Ag3Ge5P6 (I-43m), carriers: electrons by HSE06 hybrid DFT -> smallest principal electron effective mass (HSE06) 0.22 m₀, maximum eigenvalue of the electron effective mass tensor at the HSE06 level 0.22 m₀, assured HSE06 electron DOS effective mass 0.70 m₀, n-type Fermi surface complexity factor Nv*K* from HSE06 5.6, assured Fermi surface complexity factor for electrons from HSE06 5.6, minimum vertical separation between the two lowest conduction bands near the CBM (HSE06) 0.36 eV
gamma-GeTe, carriers: electrons by HSE06 hybrid DFT -> smallest principal electron effective mass (HSE06) 0.12 m₀, maximum eigenvalue of the electron effective mass tensor at the HSE06 level 0.29 m₀, assured HSE06 electron DOS effective mass 0.46 m₀, n-type Fermi surface complexity factor Nv*K* from HSE06 4.6, assured Fermi surface complexity factor for electrons from HSE06 2.6, minimum vertical separation between the two lowest conduction bands near the CBM (HSE06) 0.00 eV
Li2SiAs2 (Fdd2), carriers: both by HSE06 hybrid DFT -> smallest principal electron effective mass (HSE06) 0.39 m₀, maximum eigenvalue of the electron effective mass tensor at the HSE06 level 0.63 m₀, assured HSE06 electron DOS effective mass 1.10 m₀, n-type Fermi surface complexity factor Nv*K* from HSE06 3.2, assured Fermi surface complexity factor for electrons from HSE06 3.2, minimum vertical separation between the two lowest conduction bands near the CBM (HSE06) 0.00 eV
α-HgI2, carriers: both by HSE06 hybrid DFT -> smallest principal electron effective mass (HSE06) 0.22 m₀, maximum eigenvalue of the electron effective mass tensor at the HSE06 level 0.26 m₀, density of states effective mass for electrons mde with the HSE06 hybrid functional 0.22 m₀, assured HSE06 electron DOS effective mass 0.22 m₀, n-type Fermi surface complexity factor Nv*K* from HSE06 0.9, assured Fermi surface complexity factor for electrons from HSE06 0.9
CaGa2N2 (P63/mmc), carriers: electrons by HSE06 hybrid DFT -> smallest principal electron effective mass (HSE06) 0.17 m₀, maximum eigenvalue of the electron effective mass tensor at the HSE06 level 0.25 m₀, assured HSE06 electron DOS effective mass 0.21 m₀, n-type Fermi surface complexity factor Nv*K* from HSE06 1, assured Fermi surface complexity factor for electrons from HSE06 1, minimum vertical separation between the two lowest conduction bands near the CBM (HSE06) 1.13 eV
ordered CdTe0.5S0.5 (P-4m2), carriers: both by HSE06 hybrid DFT -> smallest principal electron effective mass (HSE06) 0.13 m₀, maximum eigenvalue of the electron effective mass tensor at the HSE06 level 0.13 m₀, assured HSE06 electron DOS effective mass 0.12 m₀, n-type Fermi surface complexity factor Nv*K* from HSE06 0.9, assured Fermi surface complexity factor for electrons from HSE06 0.9, minimum vertical separation between the two lowest conduction bands near the CBM (HSE06) 1.34 eV
SiP (P-6c2), carriers: electrons by HSE06 hybrid DFT -> smallest principal electron effective mass (HSE06) 0.28 m₀, maximum eigenvalue of the electron effective mass tensor at the HSE06 level 19 m₀, assured HSE06 electron DOS effective mass 3.15 m₀, n-type Fermi surface complexity factor Nv*K* from HSE06 20.9, assured Fermi surface complexity factor for electrons from HSE06 20.9, minimum vertical separation between the two lowest conduction bands near the CBM (HSE06) 0.00 eV
PtGeTe (P213), carriers: electrons by HSE06 hybrid DFT -> smallest principal electron effective mass (HSE06) 0.88 m₀, maximum eigenvalue of the electron effective mass tensor at the HSE06 level 0.88 m₀, assured HSE06 electron DOS effective mass 1.37 m₀, n-type Fermi surface complexity factor Nv*K* from HSE06 1.9, assured Fermi surface complexity factor for electrons from HSE06 1.9, minimum vertical separation between the two lowest conduction bands near the CBM (HSE06) 0.00 eV
orthorhombic Sb2S3, carriers: electrons by HSE06 hybrid DFT -> smallest principal electron effective mass (HSE06) 0.20 m₀, maximum eigenvalue of the electron effective mass tensor at the HSE06 level 2.78 m₀, assured HSE06 electron DOS effective mass 1.29 m₀, n-type Fermi surface complexity factor Nv*K* from HSE06 4.4, assured Fermi surface complexity factor for electrons from HSE06 4.4, minimum vertical separation between the two lowest conduction bands near the CBM (HSE06) 0.00 eV
HgPt3S4 (P21/c), carriers: electrons by HSE06 hybrid DFT -> smallest principal electron effective mass (HSE06) 0.44 m₀, maximum eigenvalue of the electron effective mass tensor at the HSE06 level 1.10 m₀, assured HSE06 electron DOS effective mass 1.43 m₀, n-type Fermi surface complexity factor Nv*K* from HSE06 3.7, assured Fermi surface complexity factor for electrons from HSE06 3.4, minimum vertical separation between the two lowest conduction bands near the CBM (HSE06) 0.04 eV
HgGeF6 (P42/m), carriers: electrons by HSE06 hybrid DFT -> smallest principal electron effective mass (HSE06) 0.43 m₀, maximum eigenvalue of the electron effective mass tensor at the HSE06 level 0.43 m₀, density of states effective mass for electrons mde with the HSE06 hybrid functional 0.43 m₀, assured HSE06 electron DOS effective mass 0.43 m₀, n-type Fermi surface complexity factor Nv*K* from HSE06 1, assured Fermi surface complexity factor for electrons from HSE06 1
MgCdZn2Te4 (Cm), carriers: both by HSE06 hybrid DFT -> smallest principal electron effective mass (HSE06) 0.13 m₀, maximum eigenvalue of the electron effective mass tensor at the HSE06 level 0.17 m₀, assured HSE06 electron DOS effective mass 0.13 m₀, n-type Fermi surface complexity factor Nv*K* from HSE06 0.9, assured Fermi surface complexity factor for electrons from HSE06 0.9, minimum vertical separation between the two lowest conduction bands near the CBM (HSE06) 1.02 eV